Calculated properties

DFT-PBE run on CrIr3 (Pm-3m) finished: average volume per atom = 13.9 Å^3/atom